Simulation summary

Within DFT-r2SCAN, the (010) surface of niobium germanide Nb5Ge (Cmmm, No. 65) (slab thickness = 20.3 Å) is found to have a mean nearest-neighbor separation of 2.790 Å, a slab thickness between the outermost nuclei of 17.99 Å and a shortest nearest-neighbor distance of 2.752 Å.
The (110) surface of Hf-Ti-Mo-Ni compound HfTiMoNi (F-43m, No. 216) (slab thickness = 8.8 Å) was studied in DFT-r2SCAN, where its mean nearest-neighbor separation equals 2.600 Å, its slab thickness between the outermost nuclei equals 6.756 Å and its shortest nearest-neighbor distance equals 2.523 Å.
Within DFT-r2SCAN, the (110) surface of Zr-Rh-Cu-In compound ZrRhCuIn (F-43m, No. 216) (slab thickness = 4.5 Å) is found to have a mean nearest-neighbor separation of 2.610 Å, a slab thickness between the outermost nuclei of 2.603 Å and a shortest nearest-neighbor distance of 2.506 Å.
The (010) surface of MgBe2S3 (Cc) (10.9 Å film) was studied in DFT-HSE06, where its mean nearest-neighbor separation equals 2.120 Å, its slab thickness between the outermost nuclei equals 9.282 Å and its shortest nearest-neighbor distance equals 1.998 Å.
The (110) surface of zinc hafnium nitride ZnHfN2 (I-42d, No. 122) (slab thickness = 8.3 Å) was studied in DFT-HSE06, where its mean nearest-neighbor separation equals 2.002 Å, its slab thickness between the outermost nuclei equals 6.800 Å and its shortest nearest-neighbor distance equals 1.926 Å.
Within DFT-r2SCAN, the (010) surface of Ba3Mg2As4 (C2/m) (9.1 Å film) is found to have a mean nearest-neighbor separation of 2.762 Å, a slab thickness between the outermost nuclei of 7.085 Å and a shortest nearest-neighbor distance of 2.421 Å.
The (010) surface of cesium lead arsenide CsPbAs (R3m, No. 160) (slab thickness = 19.6 Å) was studied in DFT-HSE06, where its mean nearest-neighbor separation equals 3.027 Å, its slab thickness between the outermost nuclei equals 18.96 Å and its shortest nearest-neighbor distance equals 2.614 Å.
The (010) surface of beryllium cadmium selenide BeCdSe2 (Pmc2_1, No. 26) (slab thickness = 20.9 Å) was studied in DFT-HSE06, where its mean nearest-neighbor separation equals 2.343 Å, its slab thickness between the outermost nuclei equals 18.74 Å and its shortest nearest-neighbor distance equals 2.225 Å.
A two-dimensional structure of iron nickel selenide FeNiSe4 (C2/m, No. 12) (number of layers: 1) was studied in r2SCAN+rVV10, where its mean nearest-neighbor separation equals 2.381 Å, its distance between the outermost atomic planes equals 2.687 Å, its cell length a equals 3.397 Å and its unit-cell edge length b equals 6.017 Å.
Within DFT-r2SCAN, the (110) surface of BaRu2O8 (C2/m) (9.4 Å film) is found to have a mean nearest-neighbor separation of 1.815 Å, a slab thickness between the outermost nuclei of 8.563 Å and a shortest nearest-neighbor distance of 1.708 Å.
The (100) surface of Au5Cu4Ga2 (C2/m) (8.5 Å film) was studied in DFT-r2SCAN, where its mean nearest-neighbor separation equals 2.577 Å, its slab thickness between the outermost nuclei equals 8.109 Å and its shortest nearest-neighbor distance equals 2.446 Å.
Within DFT-HSE06, the (100) surface of tetragonal Cl3CsSr (slab thickness = 3.9 Å) is found to have a mean nearest-neighbor separation of 2.913 Å, a slab thickness between the outermost nuclei of 2.429 Å and a shortest nearest-neighbor distance of 2.738 Å.
A (0001) thin film of Rh-In compound Rh2In3 (approx. thickness 11 Å, Al instead of the outermost In) was studied in DFT-PBEsol, where its mean nearest-neighbor separation equals 2.598 Å, its distance between the outermost atomic planes equals 8.668 Å and its substituent–host nearest-neighbor distance in the film equals 2.439 Å.
Within DFT-HSE06, the (10-11) surface of scandium rhenium oxide Sc6ReO12 (R-3, No. 148) (slab thickness = 11.7 Å) is found to have a mean nearest-neighbor separation of 1.948 Å, a slab thickness between the outermost nuclei of 10.66 Å and a shortest nearest-neighbor distance of 1.791 Å.
Within r2SCAN+rVV10, a two-dimensional structure of As2GeTe4 (R-3m, No. 166) (2 ML) is found to have a mean nearest-neighbor separation of 2.869 Å, a distance between the outermost atomic planes of 23.81 Å and a mean spacing of neighbouring layers of 13.48 Å.
Within DFT-r2SCAN, the (010) surface of Ta-Nb-Mo compound TaNb2Mo3 (Amm2, No. 38) (slab thickness = 9.6 Å) is found to have a mean nearest-neighbor separation of 2.603 Å, a slab thickness between the outermost nuclei of 8.072 Å and a shortest nearest-neighbor distance of 2.406 Å.
The (11-20) surface of indium zinc vanadium fluoride InZnVF6 (P312, No. 149) (slab thickness = 5.3 Å) was studied in DFT-PBEsol, where its mean nearest-neighbor separation equals 1.919 Å, its slab thickness between the outermost nuclei equals 4.793 Å and its shortest nearest-neighbor distance equals 1.806 Å.
The (010) surface of copper cadmium aluminum sulfide CuCdAlS3 (Cm, No. 8) (slab thickness = 7.6 Å) was studied in DFT-HSE06, where its mean nearest-neighbor separation equals 2.269 Å, its slab thickness between the outermost nuclei equals 6.364 Å and its shortest nearest-neighbor distance equals 2.171 Å.
The (110) surface of Mg-Zn-In compound Mg3ZnIn2 (P4/mmm, No. 123) (slab thickness = 4.4 Å) was studied in DFT-r2SCAN, where its mean nearest-neighbor separation equals 2.883 Å, its slab thickness between the outermost nuclei equals 2.296 Å and its shortest nearest-neighbor distance equals 2.622 Å.
A (001) thin film of Mg-Pd-Ga compound Mg2Pd2Ga3 (approximately 12 Å thick, indexed in the ordered unit cell, with Zn on the outermost Ga sites) was studied in DFT-PBEsol, where its mean nearest-neighbor separation equals 2.567 Å, its distance between the outermost atomic planes equals 11.35 Å and its substituent–host nearest-neighbor distance in the film equals 2.531 Å.
The (110) surface of Pt5Ge2 (C2/c) (9.9 Å film) was studied in DFT-r2SCAN, where its mean nearest-neighbor separation equals 2.436 Å, its slab thickness between the outermost nuclei equals 8.501 Å and its shortest nearest-neighbor distance equals 2.361 Å.
Within DFT-r2SCAN, the (100) surface of GePt2Sn (Pmmn, No. 59) (slab thickness = 4.0 Å) is found to have a mean nearest-neighbor separation of 2.541 Å, a slab thickness between the outermost nuclei of 3.085 Å and a shortest nearest-neighbor distance of 2.498 Å.
The (101) surface of V-Co-Al compound VCo4Al5 (P4/mmm, No. 123) (slab thickness = 11.0 Å) was studied in DFT-PBEsol, where its mean nearest-neighbor separation equals 2.422 Å, its slab thickness between the outermost nuclei equals 10.57 Å and its shortest nearest-neighbor distance equals 2.368 Å.
Within DFT-r2SCAN, the (110) surface of gallium tin telluride Ga2SnTe (I-42d, No. 122) (slab thickness = 6.5 Å) is found to have a mean nearest-neighbor separation of 2.678 Å, a slab thickness between the outermost nuclei of 5.714 Å and a shortest nearest-neighbor distance of 2.626 Å.